| formula | system | theory | remark | result |
|---|---|---|---|---|
| Ta-La-Ti-O glass (cation ratio Ta:La:Ti = 76:16:8) | - | r²SCAN+rVV10 | a learned potential made the glass | density ρ 7.122 g cm⁻³; elastic modulus 89.622 GPa; mean number of nearest neighbours around a cation 5.917; average nearest-neighbor bond length 2.073 Å; formation energy E_f -3.175 eV per atom |
| Se-Ge-As glass (28 at.% Ge and 15 at.% As, balance Se) | - | r²SCAN+rVV10 | a learned potential made the glass | density ρ 4.328 g cm⁻³; elastic modulus 19.548 GPa; mean coordination number (MCN) 2.707; average nearest-neighbor bond length 2.408 Å; formation energy E_f -0.139 eV per atom |
| hafnium tantalum silicon oxide glass (Hf0.55Ta0.27Si0.18O2.135) | - | r²SCAN+rVV10 | a learned potential made the glass | density ρ 7.53 g cm⁻³ |
| LaAlO3 glass | substitutional tantalum on the lanthanum site (Ta_La) | hybrid DFT (HSE06) | this method missed its lab check; a learned potential made the glass | standard deviation over sites of the vertical charge transition level above the VBM, charge +1 to +2 0.45 eV; standard deviation over sites of the vertical charge transition level above the VBM, charge 0 to +1 0.72 eV; standard deviation over sites of the vertical charge transition level above the VBM, charge -1 to 0 0.30 eV |